| crystal | space group | method | computed band gap E$_g$ [eV] |
|---|---|---|---|
| LiAgPbF$_6$ | P312, No. 149 | optB88-vdW | 0.00 |